Computed values

r2SCAN+rVV10 predicts that the band of the antisymmetric Ti-Cl stretch of Cl bonded to Ti (mixed with the bend of OH bonded to Hf and Ti; skeletal bend at Ti bonded to three Cl and two O; the lower in wavenumber of 2 such; one mode per cell) at the reacting site after the step Hf-O-H* + TiCl4 → Hf-O-TiCl3* + HCl (earlier: HfCl4 binds at O-H and loses Cl as HCl, then H2O replaces the grafted group's Cl with OH, releasing HCl (three times)) on (101) surface of α-cristobalite SiO2 with 4.9 Q³ silanols/nm² (1.6 nm² surface cell) (remark: such values missed their lab check in r2SCAN+rVV10; the product may have lower forms) has a harmonic wavenumber of 463 cm-1.